Calculated properties

## baddeleyite (O2Zr), C replacing O adjacent to La replacing Zr, in its lowest form at each charge
HSE results
remark: not checked against measurements
defect relaxation volume in charge state +3 at EF = E_VBM: 13.5 Å3
trace of the relaxation volume tensor for q = +3, EF at the CBM: 11.7 Å3
strain derivative of the defect formation energy, dE_f/dε, for biaxial tension in the (001) plane, q = +3, EF at the VBM: -255 meV/%
dE^f/dε under [100] uniaxial tension, charge state +3, EF = EV: 11 meV/%

## cubic CoSi2 (Fm-3m), Ar bound to the Si vacancy, Ar next to 4 Co and 6 Si
r²SCAN results
remark: rough, from a coarse k-mesh
defect relaxation volume: 11.7 Å3

## monoclinic HfO2, Si replacing Hf adjacent to Sr replacing Hf, in its lowest form at each charge
DD-r2SCAN results
remark: not checked against measurements
defect relaxation volume in charge state -2 at EF = E_VBM: 15.7 Å3
trace of the relaxation volume tensor for q = -2, EF at the CBM: 13.2 Å3
strain derivative of the defect formation energy, dE_f/dε, for biaxial tension in the (001) plane, q = -2, EF at the VBM: -212 meV/%
dE^f/dε under [100] uniaxial tension, charge state -2, EF = EV: -234 meV/%

## cubic AlRu (Pm-3m), interstitial I diffusion, at rest I takes a site of Al and pushes that atom out, at the highest saddle for diffusion in three dimensions, I next to 4 Ru and 4 Al, host Ru displaced off the lattice sites
r²SCAN results
remark: rough, from a coarse k-mesh
defect relaxation volume: 37.6 Å3